Computed values

CO2 phase III by HSE06+BSE => binding energy of the lowest direct exciton 4.911 eV, refractive index at 589 nm with excitons 1.496; vs observed: CO2 (cubic): refractive index 1.4 (at 589 nm, solid CO2)
HfGa2F8 (C2/m) by G0W0+BSE => binding energy of the lowest direct exciton 1.291 eV, energy of the lowest bright exciton 6.111 eV, refractive index at 589 nm with excitons 1.563